{"compound": "La3IrIn5", "space_group": "#189", "method": "DFT (r2SCAN)", "N(EF) [per eV per atom]": 0.46}
{"compound": "RbCrMo2O8", "space_group": "#147", "method": "r2SCAN+U", "formation energy per atom [eV per atom]": -2.13}
{"compound": "YGe", "space_group": "#141", "method": "DFT (r2SCAN)", "yttrium site moment [μ_B]": 0.06}
{"compound": "BaMnO3", "space_group": "#187", "method": "r2SCAN+U", "formation energy per atom [eV per atom]": -2.54}
{"compound": "CrAu14Zn", "space_group": "#38", "method": "DFT (r2SCAN)", "chromium site moment [μ_B]": 3.83}
{"compound": "Ca2Rh2In3Sn", "space_group": "#8", "method": "DFT (r2SCAN)", "minimum rhodium–tin bond distance d_min [Å]": 2.71, "minimum rhodium–indium bond distance d_min [Å]": 2.74, "minimum calcium–rhodium bond distance d_min [Å]": 2.91}
{"compound": "PbHSe", "space_group": "#14", "method": "r2SCAN+rVV10", "mean atoms-in-molecules (AIM) basin volume for Pb [Å³]": 29.0, "mean atoms-in-molecules (AIM) basin volume for H [Å³]": 9.2, "mean atoms-in-molecules (AIM) basin volume for Se [Å³]": 34.8}
{"compound": "TiCu2Au2", "space_group": "#12", "method": "DFT (r2SCAN)", "ratio of absorption cross-section to particle volume for a small sphere suspended in water at wavelengths of 400 to 700 nm [μm²/μm³]": 11, "ratio of absorption cross-section to particle volume for a small sphere suspended in water at wavelengths of 700 to 1350 nm [μm²/μm³]": 3.8}
{"compound": "CaCu9Ge4", "space_group": "#140", "method": "DFT (r2SCAN)", "absolute value of the nuclear quadrupole coupling constant of germanium [MHz]": 29.3, "highest nuclear quadrupole resonance frequency of germanium [MHz]": 4.55}
{"compound": "NiPd6Sb", "space_group": "#12", "method": "DFT (r2SCAN)", "absolute value of the nuclear quadrupole coupling constant of antimony [MHz]": 97.5, "highest nuclear quadrupole resonance frequency of antimony [MHz]": 29.3}
{"compound": "La5Co2Te2", "space_group": "Cmcm", "method": "r2SCAN+rVV10", "atomic volume [Å³ per atom]": 28.9}
{"compound": "TaVB", "space_group": "Pnma", "method": "DFT (r2SCAN)", "Ta 5d PDOS per atom integrated over occupied states": 3.9, "band center ε_5d − EF of occupied Ta states [eV]": -2.40, "V 3d PDOS per atom integrated over occupied states": 3.9, "band center ε_3d − EF of occupied V states [eV]": -1.63, "B 2p PDOS per atom integrated over occupied states": 2.7, "band center ε_2p − EF of occupied B states [eV]": -2.91}